Calculated properties

Compound & Symmetry & System & Functional & Remark & Surface formation energy [J m-2] \\
\hline
iron carbodiimide (FeCN2) & P6_3/mmc, hexagonal & (11-20) surface, 7.6 Å film & PET-OMat-S (machine-learned potential) & not the ground state & 0.33 \\